DFT results

## clean monoclinic ZrO2(-111) surface, surface Zr atom (bonded to 6 O, and to O of the adsorbate; 1.3 Å below the adsorbate-free surface's top heavy atom; one of 2 alike) beside reacted HCOOH (split into CHO2 (on Zr) and H (on O)), surface coverage 0.75 nm⁻²
r²SCAN ΔSCF on r²SCAN+rVV10 geometries results
remark: its lab check passed, but had no case like this; its calibration, in a metal, may not carry over; other products may be lower; less sure for a transition metal in a compound
core-level Zr 3d5/2 binding energy (from the vacuum level of the adsorbate-free surface, calibrated to one measured line): 186.81 eV